Calculated properties

Compound; Space group; Case; Theory; Atomic volume [Å³/atom]
Cu2Ni; No. 63; -; hybrid DFT (HSE06); 11
Hf2ZrSeTe5; P3m1; at 2 GPa; SCAN+rVV10; 28
zinc tin antimonide; No. 122; -; hybrid DFT (HSE06); 32
MgH2CdO2Cl2; P3m1; -; TPSS; 15
ordered W0.5Mo0.5O3; No. 160; -; DFT (PBEsol); 14
Ti5Al2; C2/m; at 6 GPa; DFT (PBEsol); 15
ordered Zr2Si0.25Ge0.75; No. 89; -; DFT (r2SCAN); 20
AsBaO8PZr; No. 8; -; PET-OMAD-S+D3(BJ) (machine-learned potential); 15
ordered In0.5Ga0.5P0.75As0.25; No. 42; -; GFN1-xTB (tight binding); 24
ordered Zr0.5Ti0.5GeSb; No. 99; -; PET-MAD-S 1.6 (machine-learned potential); 20
ordered NaCuS0.5Se0.5; No. 38; -; DFT (PBEsol); 23
AlIn2N6Sc3; No. 10; -; PET-OMAD-S (machine-learned potential); 11
ordered Cd0.4Zn0.6S0.6Se0.4; No. 44; -; DFT (PBEsol); 23
Cu2KO4V; No. 121; -; hybrid DFT (HSE06); 13
ordered Mg0.75Hg0.25Te; No. 160; -; DFT (PBEsol); 34
AgAuBaSn2; No. 22; -; hybrid DFT (HSE06); 27
ordered Ge0.5Si0.5S2; No. 82; -; PET-MAD-S 1.6 (machine-learned potential); 23
CdPb2Se4Sn; No. 10; -; DFT (LDA); 25
GaI4Na3; No. 139; -; DFT (PBEsol); 33
Pd3Pt; No. 65; -; DFT (PBEsol); 15
S2Sc3Se2; No. 12; -; DFT (r2SCAN); 21
sodium hafnate; No. 15; -; SevenNet-l3i5 (machine-learned potential); 15
BaHNSr; No. 160; -; r2SCAN-L; 22
S2SeZn3; No. 36; -; DFT (r2SCAN); 21
cesium strontium iodide; No. 63; -; hybrid DFT (HSE06); 49
ordered Ba0.5Ca0.5IrGe3; No. 38; at 3 GPa; hybrid DFT (HSE06); 20
Cu3Rh; No. 139; -; r2SCAN+rVV10; 12
Al2Ni4ScZr; No. 187; -; SG4; 14
Ti4CoPd; P4/mmm; -; DFT (PBEsol); 15
Al3MnRh2; No. 123; -0.75% biaxial strain in the (001) plane; DFT (LDA); 12
LiPd2Pt; No. 123; -; r2SCAN+rVV10; 14
ordered Mg0.5Hg0.25Zn0.25Te; No. 115; -; WC; 32